Computed values

Compound; Space group; Method; Result
TiZr₃Se₈; R3̄m; rev-vdW-DF2; "elastic constant C33 36.01 GPa; elastic constant C44 3.24 GPa; Poisson's ratio (Hill average) 0.301"
Sn₂MnZr₃Hf₃; P6̄2m; GGA-PBEsol; "elastic constant C33 132.8 GPa; elastic constant C44 75.00 GPa; Poisson's ratio (Hill average) 0.345"
Ga₆Zr₁₀N; P3̄1m; GGA-PBEsol; "elastic constant C33 146.9 GPa; elastic constant C44 69.38 GPa; Poisson's ratio (Hill average) 0.286; longitudinal speed of sound in a polycrystal 5.341 km/s; transverse speed of sound in a polycrystal 2.922 km/s; elastic Debye temperature 367.6 K"
Zn₂Co₃Ge₂; R3̄m; GGA-PBEsol; "elastic constant C33 242.3 GPa; elastic constant C44 59.49 GPa; Poisson's ratio (Hill average) 0.311; longitudinal speed of sound in a polycrystal 5.505 km/s; transverse speed of sound in a polycrystal 2.883 km/s; elastic Debye temperature 413.8 K"